Task: estimate the r²SCAN result for LaSbO4 (C2/c) (at 300 K).
Answer: upper cut-off frequency enclosing 50% of the integrated spectral thermal conductivity κ(ω) 64 cm^-1 and upper cut-off frequency enclosing 90% of the integrated spectral thermal conductivity κ(ω) 184 cm^-1

Task: estimate the r²SCAN+rVV10 result for Hf2ZrS6 (C2/m, no. 12) (temperature: 300 K).
Answer: upper cut-off frequency enclosing 50% of the integrated spectral thermal conductivity κ(ω) 33 cm^-1 and upper cut-off frequency enclosing 90% of the integrated spectral thermal conductivity κ(ω) 117 cm^-1

Q: What does r²SCAN give for KEuIrH6 (F-43m) (at 300 K)?
A: The upper cut-off frequency enclosing 50% of the integrated spectral thermal conductivity κ(ω) is 46 cm^-1 and the upper cut-off frequency enclosing 90% of the integrated spectral thermal conductivity κ(ω) is 68 cm^-1.

Q: What does r²SCAN give for Zn2SnGeN4 (I-4, no. 82) (temperature: 600 K)?
A: The upper cut-off frequency enclosing 50% of the integrated spectral thermal conductivity κ(ω) is 70 cm^-1 and the upper cut-off frequency enclosing 90% of the integrated spectral thermal conductivity κ(ω) is 136 cm^-1.

Task: estimate the r²SCAN+U result for MnPtAsO6 (C2/c, no. 15) (temperature: 300 K).
Answer: upper cut-off frequency enclosing 50% of the integrated spectral thermal conductivity κ(ω) 79 cm^-1 and upper cut-off frequency enclosing 90% of the integrated spectral thermal conductivity κ(ω) 166 cm^-1

Task: estimate the r²SCAN+rVV10 result for Ba2Mg2P3 (C2/m, no. 12) (temperature: 600 K).
Answer: upper cut-off frequency enclosing 50% of the integrated spectral thermal conductivity κ(ω) 42 cm^-1 and upper cut-off frequency enclosing 90% of the integrated spectral thermal conductivity κ(ω) 164 cm^-1

Task: estimate the r²SCAN result for Sr3FeN3 (Cmcm, no. 63) (temperature: 300 K).
Answer: upper cut-off frequency enclosing 50% of the integrated spectral thermal conductivity κ(ω) 48 cm^-1 and upper cut-off frequency enclosing 90% of the integrated spectral thermal conductivity κ(ω) 138 cm^-1

Q: What does r²SCAN+U give for MgNiCoF6 (P-31c, no. 163) (temperature: 300 K)?
A: The upper cut-off frequency enclosing 50% of the integrated spectral thermal conductivity κ(ω) is 77 cm^-1 and the upper cut-off frequency enclosing 90% of the integrated spectral thermal conductivity κ(ω) is 199 cm^-1.

Task: estimate the r²SCAN+rVV10 result for trigonal Se (P3121, no. 152) (temperature: 600 K).
Answer: upper cut-off frequency enclosing 50% of the integrated spectral thermal conductivity κ(ω) 39 cm^-1 and upper cut-off frequency enclosing 90% of the integrated spectral thermal conductivity κ(ω) 118 cm^-1

Task: estimate the r²SCAN+U result for spinel ZnCr2O4 (temperature: 300 K).
Answer: upper cut-off frequency enclosing 50% of the integrated spectral thermal conductivity κ(ω) 74 cm^-1 and upper cut-off frequency enclosing 90% of the integrated spectral thermal conductivity κ(ω) 234 cm^-1

Q: What does r²SCAN give for LuSF (R-3m) (at 600 K)?
A: The upper cut-off frequency enclosing 50% of the integrated spectral thermal conductivity κ(ω) is 53 cm^-1 and the upper cut-off frequency enclosing 90% of the integrated spectral thermal conductivity κ(ω) is 122 cm^-1.

Q: What does r²SCAN give for MgPd2PtO6 (Cmmm) (at 600 K)?
A: The upper cut-off frequency enclosing 50% of the integrated spectral thermal conductivity κ(ω) is 72 cm^-1 and the upper cut-off frequency enclosing 90% of the integrated spectral thermal conductivity κ(ω) is 264 cm^-1.

Task: estimate the r²SCAN result for RhSi2O(PO4)3 (P321, no. 150) (temperature: 600 K).
Answer: upper cut-off frequency enclosing 50% of the integrated spectral thermal conductivity κ(ω) 44 cm^-1 and upper cut-off frequency enclosing 90% of the integrated spectral thermal conductivity κ(ω) 295 cm^-1

Task: estimate the r²SCAN result for Mn2Co21B6 (Fm-3m) (at 300 K).
Answer: upper cut-off frequency enclosing 50% of the integrated spectral thermal conductivity κ(ω) 72 cm^-1 and upper cut-off frequency enclosing 90% of the integrated spectral thermal conductivity κ(ω) 160 cm^-1

Q: What does r²SCAN give for Sr2PbZrO6 (P21/c, no. 14) (temperature: 300 K)?
A: The upper cut-off frequency enclosing 50% of the integrated spectral thermal conductivity κ(ω) is 53 cm^-1 and the upper cut-off frequency enclosing 90% of the integrated spectral thermal conductivity κ(ω) is 166 cm^-1.

Q: What does r²SCAN give for Nb3Al2C (P4132, no. 213) (temperature: 300 K)?
A: The upper cut-off frequency enclosing 50% of the integrated spectral thermal conductivity κ(ω) is 91 cm^-1 and the upper cut-off frequency enclosing 90% of the integrated spectral thermal conductivity κ(ω) is 165 cm^-1.